Simulation summary

Tl3La3ZrS8 (space group R-3m) / r2SCAN+rVV10 / hole effective mass in the ab plane: 0.87 m_e / effective mass of holes in the c direction: 0.30 m_e
triclinic Cs<sub>2</sub>PS<sub>5</sub> (space group P-1, no. 2) / r2SCAN+rVV10 / hole effective mass m<sub>h</sub>* at 13° from the b* axis: 1.9 m_e / effective mass of holes at 14° to the c-axis: 4.0 m_e / effective hole mass along a direction 5° from the a axis: 33 m_e
Ag2ZnScF7 (space group Imm2) / r²SCAN / effective mass of holes in the c direction: 14 m_e / hole mass along the a-axis: 16 m_e / b-axis hole mass m<sub>h</sub>,b: 34 m_e
ReAlSi (space group P4/nmm) / r²SCAN / hole effective mass in the ab plane: 0.25 m_e
monoclinic CsKAuP (space group P2<sub>1</sub>/m, no. 11) / r2SCAN+rVV10 / b-axis hole mass m<sub>h</sub>,b: 1.7 m_e / hole mass along the a-axis: 2.3 m_e / effective mass of holes along c*: 21 m_e
trigonal LiCaCrF<sub>6</sub> (space group P312, no. 149) / r2SCAN+U / hole effective mass in the ab plane: 36 m_e / effective mass of holes in the c direction: 14 m_e
Co2O3 (space group Pbcn) / r2SCAN+U / effective mass of holes in the c direction: 2.8 m_e / b-axis hole mass m<sub>h</sub>,b: 4.8 m_e / hole mass along the a-axis: 7.5 m_e
tetragonal NaMnInF<sub>6</sub> (space group P4<sub>2</sub>nm, no. 102) / r2SCAN+U / hole effective mass in the ab plane: 21 m_e
trigonal HoYCBr<sub>2</sub> (space group P3m1, no. 156) / r2SCAN+rVV10 / hole effective mass in the ab plane: 1.3 m_e / effective mass of holes in the c direction: 24 m_e
La2Ni2O5 (space group P42/m) / r2SCAN+U / hole effective mass in the ab plane: 17 m_e
orthorhombic LiHgI (space group Cmcm, no. 63) / r2SCAN+rVV10 / effective mass of holes in the c direction: 0.38 m_e / hole mass along the a-axis: 0.89 m_e / b-axis hole mass m<sub>h</sub>,b: 18 m_e
MgCuO₂ (space group I4₁/amd) / r²SCAN / hole effective mass in the ab plane: 1.7 m_e / effective mass of holes in the c direction: 47 m_e